Computed values

r2SCAN+rVV10 predicts that Pr9Sb5O5 (space group P4/n) has a plasma frequency of 2.04 eV, a rms Fermi velocity of 3.95 ×10⁵ m/s, a resistivity times mean free path of 50.5 ×10⁻¹⁶ Ω m², a lowest plasma frequency of 1.06 eV, a highest plasma frequency of 2.38 eV and a resistivity times mean free path along best axis of 38.2 ×10⁻¹⁶ Ω m².

r2SCAN gives Ir2FeAl (space group Fm-3m) a plasma frequency of 4.46 eV, a rms Fermi velocity of 4.59 ×10⁵ m/s, a resistivity times mean free path of 17.3 ×10⁻¹⁶ Ω m² and a spin polarisation of current of 73 %.

r2SCAN predicts that SrRhC2 (space group Amm2) has a plasma frequency of 3.38 eV, a rms Fermi velocity of 5.65 ×10⁵ m/s, a resistivity times mean free path of 24.8 ×10⁻¹⁶ Ω m², a lowest plasma frequency of 0.30 eV, a highest plasma frequency of 4.36 eV and a resistivity times mean free path along best axis of 16.0 ×10⁻¹⁶ Ω m².

r2SCAN predicts that DyRh3C (space group Pm-3m) has a plasma frequency of 2.08 eV, a rms Fermi velocity of 4.97 ×10⁵ m/s and a resistivity times mean free path of 66.7 ×10⁻¹⁶ Ω m².

r2SCAN+rVV10 gives ordered Sn2SbTe0.5Se0.5 (space group Fmm2) a plasma frequency of 4.63 eV, a rms Fermi velocity of 7.11 ×10⁵ m/s, a resistivity times mean free path of 19.1 ×10⁻¹⁶ Ω m², a lowest plasma frequency of 3.98 eV, a highest plasma frequency of 5.70 eV and a resistivity times mean free path along best axis of 15.0 ×10⁻¹⁶ Ω m².

r2SCAN gives ZrRuIrSn (space group I-4m2) a plasma frequency of 4.59 eV, a rms Fermi velocity of 7.36 ×10⁵ m/s, a resistivity times mean free path of 17.3 ×10⁻¹⁶ Ω m², a lowest plasma frequency of 1.64 eV, a highest plasma frequency of 7.61 eV and a resistivity times mean free path along best axis of 6.33 ×10⁻¹⁶ Ω m².

r2SCAN predicts that La3Co7B2 (space group C2/m) has a plasma frequency of 2.44 eV, a rms Fermi velocity of 2.41 ×10⁵ m/s, a resistivity times mean free path of 21.7 ×10⁻¹⁶ Ω m², a lowest plasma frequency of 2.21 eV, a highest plasma frequency of 2.79 eV and a resistivity times mean free path along best axis of 18.2 ×10⁻¹⁶ Ω m².

r2SCAN gives La5Au4Zn (space group P4/mmm) a plasma frequency of 4.49 eV, a rms Fermi velocity of 5.22 ×10⁵ m/s, a resistivity times mean free path of 14.2 ×10⁻¹⁶ Ω m², a lowest plasma frequency of 3.78 eV, a highest plasma frequency of 4.80 eV and a resistivity times mean free path along best axis of 12.6 ×10⁻¹⁶ Ω m².

r2SCAN predicts that Ag2RhGa (space group P4/mmm) has a plasma frequency of 4.58 eV, a rms Fermi velocity of 7.77 ×10⁵ m/s, a resistivity times mean free path of 19.3 ×10⁻¹⁶ Ω m², a lowest plasma frequency of 3.08 eV, a highest plasma frequency of 5.17 eV and a resistivity times mean free path along best axis of 15.9 ×10⁻¹⁶ Ω m².

r2SCAN predicts that YMgSe2 (space group R3m) has a plasma frequency of 0.69 eV, a rms Fermi velocity of 2.11 ×10⁵ m/s, a resistivity times mean free path of 262 ×10⁻¹⁶ Ω m², a lowest plasma frequency of 0.49 eV, a highest plasma frequency of 0.77 eV and a resistivity times mean free path along best axis of 203 ×10⁻¹⁶ Ω m².

r2SCAN predicts that Ag5In2 (space group Cccm) has a plasma frequency of 7.00 eV, a rms Fermi velocity of 10.9 ×10⁵ m/s, a resistivity times mean free path of 11.4 ×10⁻¹⁶ Ω m², a lowest plasma frequency of 6.65 eV, a highest plasma frequency of 7.43 eV and a resistivity times mean free path along best axis of 10.2 ×10⁻¹⁶ Ω m².

r2SCAN+rVV10 gives Na6TlSb4 (space group C2/c) a plasma frequency of 0.62 eV, a rms Fermi velocity of 2.96 ×10⁵ m/s, a resistivity times mean free path of 403 ×10⁻¹⁶ Ω m², a lowest plasma frequency of 0.35 eV, a highest plasma frequency of 0.76 eV and a resistivity times mean free path along best axis of 281 ×10⁻¹⁶ Ω m².

r2SCAN predicts that NiRhGe (space group Pnma) has a plasma frequency of 2.70 eV, a rms Fermi velocity of 2.22 ×10⁵ m/s, a resistivity times mean free path of 16.1 ×10⁻¹⁶ Ω m², a lowest plasma frequency of 2.30 eV, a highest plasma frequency of 3.12 eV and a resistivity times mean free path along best axis of 12.7 ×10⁻¹⁶ Ω m².

r2SCAN gives Sc2Ti4Ge3N3 (space group C2/c) a plasma frequency of 3.31 eV, a rms Fermi velocity of 3.46 ×10⁵ m/s, a resistivity times mean free path of 17.6 ×10⁻¹⁶ Ω m², a lowest plasma frequency of 2.12 eV, a highest plasma frequency of 3.82 eV and a resistivity times mean free path along best axis of 14.3 ×10⁻¹⁶ Ω m².

r2SCAN predicts that Mn2PtGe (space group P4/mmm) has a plasma frequency of 3.63 eV, a rms Fermi velocity of 4.17 ×10⁵ m/s, a resistivity times mean free path of 17.3 ×10⁻¹⁶ Ω m², a lowest plasma frequency of 3.63 eV, a highest plasma frequency of 3.65 eV and a resistivity times mean free path along best axis of 15.1 ×10⁻¹⁶ Ω m².

r2SCAN predicts that VRuRhZn (space group F-43m) has a plasma frequency of 1.80 eV, a rms Fermi velocity of 3.68 ×10⁵ m/s and a resistivity times mean free path of 60.4 ×10⁻¹⁶ Ω m².